DFT results

crystal; symmetry; system; method; remark; formation energy [eV]
tetragonal Sc2NiGa; P4/mmm; neutral vacancy on the Ni sublattice (V_Ni), 32-atom cell, from the pure elements; DFT-r2SCAN; -; 1.3
Mg2Pb5Se7; P-1; neutral Se vacancy (site 1 of 4), 28-atom cell, from the pure elements; DFT-r2SCAN; -; 2.7
orthorhombic V12AuGa3; Pmmm; neutral vacancy on the vanadium sublattice (v_V) (site 3 of 5), 32-atom cell, from the pure elements; DFT-HSE06; doubtful: it includes the strain energy of another functional's geometry; 2.2
MgPtCu4; F-43m; neutral Pt vacancy, 24-atom cell, from the pure elements; DFT-HSE06; doubtful: it includes the strain energy of another functional's geometry; 2.4
tetragonal ordered PbSe0.375Te0.625; P-4m2; neutral vacancy on the Te sublattice (V_Te) (site 4 of 4), 32-atom cell, from the pure elements; DFT-PBEsol; -; 1.9
hexagonal perovskite Ba3CaRu2O9; -; neutral Ni interstitial (Ni_i), 30-atom cell, from the pure elements; DFT-HSE06; not the ground state; -0.1
rhombohedral KTlCl2; R-3m; neutral vacancy on the K sublattice (V_K), 28-atom cell, from the pure elements; SevenNet-0 (machine-learned potential); -; 3.1
monoclinic Y3Ag2Si4; C2/m; neutral native Si interstitial (Si_i), 27-atom cell, from the pure elements; PET-OMAD-S (machine-learned potential); -; 1.3
monoclinic NbPt7; C2/m; neutral Nb on the Pt site (Nb_Pt) (next to 3 Nb and 9 Pt), 32-atom cell, Pt-rich; DFT-r2SCAN; -; 2.4
rhombohedral ordered Sn0.25Ge0.75; R3m; neutral vacancy on the Sn sublattice (V_Sn) (site 2 of 2), 32-atom cell, Ge-rich; PET-OMat-S (machine-learned potential); -; 2.2
La2PdGe2; C2/m; neutral Ge-on-Pd antisite, 30-atom cell, from the pure elements; DFT-HSE06; doubtful: it includes the strain energy of another functional's geometry; 1.2
cubic K4Ta3BiO12; Im-3m; neutral vacancy on the O sublattice (V_O) (next to 2 Ta), 40-atom cell, from the pure elements; DFT-r2SCAN; doubtful: the cell's symmetry or starting geometry may have kept it from a lower structure; 4.0